First-principles data

compound  symmetry  system  method  remark  result
RuIn2  Fddd  -  LDA  -  density of states N(E) averaged over approximately E_F ± 0.2 eV 0.124 states/eV per atom
Y3Cu2Ag  P4/mmm  -  PBEsol  -  density of states N(E) averaged over approximately E_F ± 0.2 eV 0.580 states/eV per atom; ħω_p (directional average) 4.710 eV; Drude plasma frequency for light polarized in the basal plane 4.847 eV; Drude plasma frequency for light polarized along c 4.425 eV; product of resistivity and electron mean free path, averaged over directions 12.71 10⁻¹⁶ Ω m²; in-plane ρ_0 × λ (⊥ c) 11.85 10⁻¹⁶ Ω m²
Heusler FeCo2Ge  Fm-3m  +2.4% uniaxial strain along [110]  WC  -  density of states N(E) averaged over approximately E_F ± 0.2 eV 1.109 states/eV per atom; mean Fermi velocity ⟨v_F⟩ 2.139 10⁵ m/s; spin polarization near the Fermi level -65.08 %; largest on-site spin moment 2.818 μB
CoAl7  Fm-3m  keeping the CoPd7 lattice  SOGGA  -  density of states N(E) averaged over approximately E_F ± 0.2 eV 0.507 states/eV per atom; largest on-site spin moment 0.000 μB
ScNb2Al  P4/mmm  -  BEEF-vdW  doubtful: the average over energy may be far from the value at the Fermi level itself, and can even change the other way  density of states N(E) averaged over approximately E_F ± 0.2 eV 0.784 states/eV per atom
InAu2Sb  R-3m  -  BEEF-vdW  -  density of states N(E) averaged over approximately E_F ± 0.2 eV 0.494 states/eV per atom; mean Fermi velocity ⟨v_F⟩ 9.792 10⁵ m/s
Sc2GeTe  P6_3/mmc  -  revTPSS  -  density of states N(E) averaged over approximately E_F ± 0.2 eV 0.219 states/eV per atom
Co2HfSi2  I4/mmm  +2% biaxial strain in the (110) plane  HISS  -  density of states N(E) averaged over approximately E_F ± 0.2 eV 0.264 states/eV per atom; energy difference ΔE with respect to the unstrained lattice 15.27 meV atom⁻¹; average in-plane stress (tensile positive) 9.262 GPa
AgCu2AsTe4  I-42m  +1.6% biaxial strain in the (001) plane, other dimensions held  optB88-vdW  -  density of states N(E) averaged over approximately E_F ± 0.2 eV 0.324 states/eV per atom
Ta2Si3C4Ge  I-4m2  (110)-plane biaxial strain: -4.5%, cell clamped out of plane  PBEsol  -  density of states N(E) averaged over approximately E_F ± 0.2 eV 0.517 states/eV per atom; energy difference ΔE with respect to the unstrained lattice 70.11 meV atom⁻¹; average in-plane stress (tensile positive) -20.26 GPa
LaTiNi2  Amm2  -  PBEsol  doubtful: the average over energy may be far from the value at the Fermi level itself, and can even change the other way  density of states N(E) averaged over approximately E_F ± 0.2 eV 1.040 states/eV per atom
HfWS2Te2  P3m1  -  LDA  -  density of states N(E) averaged over approximately E_F ± 0.2 eV 0.443 states/eV per atom